First-principles data

1. (110)-oriented Mg₂CdN₂ surface [I4/mmm, tetragonal], t_film = 6.6 Å: HSE03 theoretical band gap E_g 1.2 eV
2. InAu₂SbBi₂ [Cm, monoclinic]: HSE theoretical band gap E_g 0.0 eV
3. TiNiSi [F4̄3m, cubic]: HSE theoretical band gap E_g 1.0 eV
4. Zr₃Co₃Zn₂Hg [Amm2, orthorhombic]: HSE (remark: doubtful: the cell isn't fully relaxed) theoretical band gap E_g 0.0 eV
5. (112̄0)-oriented GeSi₆C surface [R3m, rhombohedral], t_film = 5.5 Å: LDA theoretical band gap E_g 0.0 eV
6. Nb2RhCo2 [P4/mbm]: rev-vdW-DF2 theoretical band gap E_g 0.0 eV
7. Rb2AgNbS4 [Fddd], (010) surface, 13.5 Å film: HISS+SOC theoretical band gap E_g 3.0 eV
8. (001)-oriented KNO₂ surface [P2₁/c, monoclinic], t_film = 10.1 Å: GGA-PBEsol theoretical band gap E_g 2.4 eV